First-principles data

Compound, Space group, Theory, Effective mass of electrons [m_e]
LiO4ScZn2, R-3m, r²SCAN, 0.39
Br5PtRhSe, P-1, r²SCAN+rVV10, 1.42
SrMgGe, Pnma, r²SCAN+rVV10, 0.28
AgSTl, Pnma, r²SCAN, 0.37